Simulation summary

* rhombohedral titanium vanadium telluride (Ti3VTe8) (space group R-3m, No. 166), neutral Te-on-Ti antisite, supercell of 24 atoms: r2SCAN+D3(BJ) average nearest-neighbor outward relaxation at the defect site 0.152 Å, maximum host-atom displacement 0.154 Å
* triclinic mercury tin sulfide (HgSnS) (space group P-1, No. 2), neutral vacancy on the S sublattice, supercell of 36 atoms: PBEsol average nearest-neighbor outward relaxation at the defect site -0.314 Å, maximum host-atom displacement 0.585 Å
* orthorhombic hafnium nickel phosphide (HfNiP) (space group Pnma, No. 62), neutral vacancy on the Ni sublattice, supercell of 24 atoms: r²SCAN average nearest-neighbor outward relaxation at the defect site -0.028 Å, maximum host-atom displacement 0.092 Å
* LaAl4 (space group I4/mmm), neutral Al vacancy (4-fold site), 25-atom cell: r²SCAN average nearest-neighbor outward relaxation at the defect site -0.478 Å, maximum host-atom displacement 0.480 Å
* orthorhombic Mn2PtNi5 intermetallic (space group Pbam, No. 55), neutral Pt-on-Mn antisite, supercell of 32 atoms: PBEsol average nearest-neighbor outward relaxation at the defect site 0.027 Å, maximum host-atom displacement 0.052 Å
* monoclinic ordered GaP0.125As0.5Sb0.375 (space group Cm, No. 8), neutral P-on-Sb antisite (site 1 of 3), supercell of 32 atoms: HSE06 average nearest-neighbor outward relaxation at the defect site -0.175 Å, maximum host-atom displacement 0.252 Å
* tetragonal NiAu2In intermetallic (space group P4/mmm, No. 123), neutral vacancy on the Ni sublattice, supercell of 32 atoms: r²SCAN average nearest-neighbor outward relaxation at the defect site -0.001 Å, maximum host-atom displacement 0.079 Å
* triclinic ordered Si0.5Ge0.3125Sn0.1875 (space group P1, No. 1), neutral vacancy on the Si sublattice (site 6 of 8), supercell of 32 atoms: r²SCAN average nearest-neighbor outward relaxation at the defect site -0.455 Å, maximum host-atom displacement 2.047 Å
* tetragonal ordered ZrSn0.5Si0.5Te (space group P-4m2, No. 115), neutral vacancy on the Sn sublattice, supercell of 24 atoms: r²SCAN average nearest-neighbor outward relaxation at the defect site -0.052 Å, maximum host-atom displacement 0.080 Å
* tetragonal strontium lanthanum titanium oxide (SrLaTi2O6) (space group I-42m, No. 121), neutral La-on-Sr antisite, supercell of 40 atoms: r²SCAN average nearest-neighbor outward relaxation at the defect site -0.036 Å, maximum host-atom displacement 0.060 Å
* orthorhombic Rb2PdF3Br (space group Amm2, No. 38), neutral vacancy on the Rb sublattice, supercell of 28 atoms: r²SCAN average nearest-neighbor outward relaxation at the defect site 0.159 Å, maximum host-atom displacement 0.331 Å
* monoclinic Ta2W3Mo2 intermetallic (space group C2/m, No. 12), neutral Mo-on-Ta antisite, supercell of 28 atoms: r²SCAN (remark: doubtful: the result may have an error that comes from the set-up or the analysis) average nearest-neighbor outward relaxation at the defect site -0.012 Å